First-principles data

Task: estimate the ωB97X-D3(BJ) result for the reactant complex of the gas-phase oxidative addition Ru(dmbd)(CO)2 + CH3CH2I → Ru(C2H5)(dmbd)I(CO)2 (singlet; dmbd: 2,3-dimethylbutadiene).
Answer: C–I distance (bond broken in the reaction) 2.13 Å, MBO(C–I) for the bond broken during the reaction 1.00, Ru–C distance (bond formed in the reaction) 3.81 Å, Ru-C Mayer bond order (bond formed by the reaction) 0.00, Ru–I distance (bond formed in the reaction) 2.68 Å and Ru-I Mayer bond order (bond formed by the reaction) 0.56